First-principles data

AlCuSi2P4 [I-4] by HSE => calculated least direct gap 1.63 eV
Sc2Hf2O7 [Amm2] by r²SCAN => density 7.31 g/cm³, energy above competing phases 100 meV/atom, cohesive energy 7.42 eV/atom